Calculated properties

1. Ga2Al2PSbAs2 (Pm, #6): r2SCAN+D3(BJ) ΔE_mix vs. Pmm2 Ga2Al2PAs3 and Pmm2 Ga2Al2PSb3 18.21 meV/atom